(001)-oriented Mg<sub>2</sub>GeSi<sub>2</sub>O<sub>8</sub> surface [C2/m], 22.9 Å film / optB88-vdW / ionization potential (IP): 6.73 eV
Ti<sub>3</sub>HfCN<sub>3</sub> [Pm-3m] / BEEF-vdW / electronic density of states near the Fermi level (within about 0.4 eV): 0.392 states/eV per atom
ZrSiO<sub>4</sub> [I4<sub>1</sub>/amd], B replacing Si, 1 in 8 / PBEsol / substitution energy: 3.78 eV
AgNCO [P2<sub>1</sub>/m], Se replacing Ag, 1 in 8 / LDA (remark: doubtful: it includes the strain energy of another functional's geometry) / substitution energy: 1.31 eV
Mo<sub>2</sub>Se<sub>3</sub>Te, S replacing Se (site 2 of 3) in a sheet, 1 in 18 / LDA (remark: doubtful) / ionization potential (IP): 5.53 eV
Y<sub>6</sub>Au<sub>5</sub>Sn [Cmmm] / HISS / electronic density of states near the Fermi level (within about 0.4 eV): 0.447 states/eV per atom
MgMnPt<sub>2</sub> [P4/mmm], Fe replacing Mn, 1 in 8 / PBEsol (remark: not the ground state) / substitution energy: 0.50 eV
Hf<sub>6</sub>InAl [P4/mmm] / optB88-vdW / electronic density of states near the Fermi level (within about 0.4 eV): 0.836 states/eV per atom
La<sub>4</sub>CoBi<sub>2</sub> [I4/mmm] / HISS / electronic density of states near the Fermi level (within about 0.2 eV): 0.596 states/eV per atom
Ti<sub>7</sub>Nb<sub>3</sub>, (100) film, about 13 Å thick (on the ordered crystal's own axes), with Zr for the outermost Ti / HISS / calculated bandgap energy: 0.00 eV
SnGe<sub>4</sub>Si [P1], neutral missing Sn atom (next to 4 Ge), 24-atom cell / r2SCAN / electronic density of states near the Fermi level (within about 0.4 eV): 0.149 states/eV per atom
(100)-oriented NiAgCu<sub>5</sub> surface [I4mm], 6.6 Å film / PBEsol / electronic density of states near the Fermi level (within about 0.2 eV): 0.535 states/eV per atom
(001)-oriented HfAg surface [P4/nmm], 19.6 Å film / HSE06 (remark: doubtful: it includes the strain energy of another functional's geometry) / surface energy σ: 2.93 J/m2
Fe<sub>2</sub>Au<sub>4</sub>Pd<sub>3</sub> [C2/m] / AM05 (remark: doubtful: it includes the strain energy of another functional's geometry) / heat of formation: -0.01 eV per atom
Ag<sub>2</sub>Sn [P-62m] / r2SCAN / cell parameter a: 8.142 Å / lattice parameter c: 3.137 Å
full-Heusler MnCo<sub>2</sub>Al, Pt replacing Co, 1 in 16 / PBEsol+DMFT / largest paramagnetic-state d-shell local moment at long times: 3.277 Bohr magnetons / maximum instantaneous local moment of a d shell: 3.490 Bohr magnetons